r²SCAN run on SiC (P63mc, No. 186), Li interstitial at a threading edge dislocation, polytype 4H, 1/3⟨11-20⟩(1-100) slip system, ξ = [0001], minimum-energy core among those found, linear defect density of 1 per 10.1 Å finished: nearest-neighbour distance of Li in the bulk, charge state +1 = 1.89 angstrom, Löwdin charge of Li in the bulk, charge state +1 = 0.79 e